Calculations on Zr₆C₂N in P-31m with r2SCAN yield a colour CIELAB (L*) of 69, a colour CIELAB (a*) of 5, a colour CIELAB (b*) of 4 and a colour CIELAB (C*) of 6. With r2SCAN, we obtain for La₂Cu₄AuGe₃ in P-4m2 a colour CIELAB (L*) of 75, a colour CIELAB (a*) of 1, a colour CIELAB (b*) of 1 and a colour CIELAB (C*) of 2. With r2SCAN, we obtain for Y4AuS3 in Cmmm a colour CIELAB (L*) of 72, a colour CIELAB (a*) of 1, a colour CIELAB (b*) of 8 and a colour CIELAB (C*) of 8. With r2SCAN, we obtain for V4NiRu5 in P4/mmm a colour CIELAB (L*) of 83, a colour CIELAB (a*) of 0.00, a colour CIELAB (b*) of -2 and a colour CIELAB (C*) of 2. Calculations on Y12Rh6In in Im-3 with r2SCAN yield a colour CIELAB (L*) of 78, a colour CIELAB (a*) of 1, a colour CIELAB (b*) of 0.00 and a colour CIELAB (C*) of 1. Calculations on Ag₃O in P-31m with r2SCAN yield a colour CIELAB (L*) of 69, a colour CIELAB (a*) of 0.00, a colour CIELAB (b*) of -4 and a colour CIELAB (C*) of 4. With r2SCAN, we obtain for Hf₅ZrN₄ in C2/m a colour CIELAB (L*) of 79, a colour CIELAB (a*) of 1, a colour CIELAB (b*) of 3 and a colour CIELAB (C*) of 3. Calculations on BiPt₂Te₃ in P-3m1 with r²SCAN+rVV10 yield a colour CIELAB (L*) of 81, a colour CIELAB (a*) of -1, a colour CIELAB (b*) of -1 and a colour CIELAB (C*) of 1. Calculations on Nb₂Ni₃Cu in P6₃/mmc with r2SCAN yield a colour CIELAB (L*) of 84, a colour CIELAB (a*) of 0.00, a colour CIELAB (b*) of 6 and a colour CIELAB (C*) of 6. Calculations on MgPd4Ga3 in R-3m with r2SCAN yield a colour CIELAB (L*) of 74, a colour CIELAB (a*) of 18, a colour CIELAB (b*) of 12 and a colour CIELAB (C*) of 21. With r2SCAN, we obtain for Hf₆Ge₂B in P-62m a colour CIELAB (L*) of 80, a colour CIELAB (a*) of -2, a colour CIELAB (b*) of 8 and a colour CIELAB (C*) of 8. Calculations on Zr₃TlS in Cmcm with r2SCAN yield a colour CIELAB (L*) of 76, a colour CIELAB (a*) of 1, a colour CIELAB (b*) of 2 and a colour CIELAB (C*) of 3. With r2SCAN, we obtain for beta1-Ni₃Si a colour CIELAB (L*) of 86, a colour CIELAB (a*) of -2, a colour CIELAB (b*) of 5 and a colour CIELAB (C*) of 6. Calculations on V₅P₃ in P6₃/mcm with r2SCAN yield a colour CIELAB (L*) of 81, a colour CIELAB (a*) of -2, a colour CIELAB (b*) of 0.00 and a colour CIELAB (C*) of 2. Calculations on Pd3PtBi4 in Cm with r2SCAN yield a colour CIELAB (L*) of 84, a colour CIELAB (a*) of 0.00, a colour CIELAB (b*) of 2 and a colour CIELAB (C*) of 2. With r2SCAN, we obtain for CoPt₂Cu in R-3m a colour CIELAB (L*) of 85, a colour CIELAB (a*) of 0.00, a colour CIELAB (b*) of 3 and a colour CIELAB (C*) of 3. Calculations on Ag₂AuF in P4/mmm with r2SCAN yield a colour CIELAB (L*) of 80, a colour CIELAB (a*) of 6, a colour CIELAB (b*) of 28 and a colour CIELAB (C*) of 28. Calculations on Cu₂Au₂Ga in C2/c with r2SCAN yield a colour CIELAB (L*) of 87, a colour CIELAB (a*) of 3, a colour CIELAB (b*) of 12 and a colour CIELAB (C*) of 12. With r2SCAN, we obtain for GdOs₂Si₂ in I4/mmm a colour CIELAB (L*) of 68, a colour CIELAB (a*) of -1, a colour CIELAB (b*) of 0.00 and a colour CIELAB (C*) of 1. Calculations on MoNi₉In₂ in P4/mmm with r2SCAN yield a colour CIELAB (L*) of 84, a colour CIELAB (a*) of -1, a colour CIELAB (b*) of 2 and a colour CIELAB (C*) of 2. With r2SCAN, we obtain for Zr6CON2 in R3 a colour CIELAB (L*) of 70, a colour CIELAB (a*) of 4, a colour CIELAB (b*) of 2 and a colour CIELAB (C*) of 5. Calculations on La₂Ir₃ZnGe₄ in P-4m2 with r2SCAN yield a colour CIELAB (L*) of 74, a colour CIELAB (a*) of 1, a colour CIELAB (b*) of 8 and a colour CIELAB (C*) of 8. Calculations on SrLaMg₂Ru in P4/mmm with r2SCAN yield a colour CIELAB (L*) of 70, a colour CIELAB (a*) of -1, a colour CIELAB (b*) of -2 and a colour CIELAB (C*) of 3. Calculations on TaRh₂Zn in I4/mmm with r2SCAN yield a colour CIELAB (L*) of 77, a colour CIELAB (a*) of -1, a colour CIELAB (b*) of -1 and a colour CIELAB (C*) of 1.